Compound & System & Functional & Remark & Quadrupole coupling C_Q of ¹⁷O [MHz] \\
\hline
a-InGaZnO$_4$ cooled at a rate of 3 × 10¹² K/s & O atom (bonded to 1 In, 1 Ga and 1 Zn; 2.47 Å from the defect) at an O vacancy holding one H (charge -1; as H on metal; the missing O was bonded to 1 In, 1 Ga and 2 Zn; nearest metals Ga at 1.7 Å, Zn at 1.9 Å, In at 2.4 Å, Zn at 2.5 Å and Ga at 3.5 Å) & LAK on r2SCAN geometries & such values missed their lab check; a learned potential made the glass; it may ionize in a larger cell; metals trap two of the electrons, and in HSE06 such forms are almost never as stable as charge +1 & 5.23 \\